First-principles data

[vdW-DF3-opt1] Cd4Se3Te (space group P-4m2), neutral Te vacancy, 32-atom cell (remark: doubtful): calculated largest energy gap near the Fermi level = 0.805 eV, calculated energy gap between occupied and unoccupied states = 0.805 eV